Computed values

Task: estimate the r²SCAN+U result for SrZnCoF6 (#163).
Answer: electron mass (in the ab plane) 23 m_e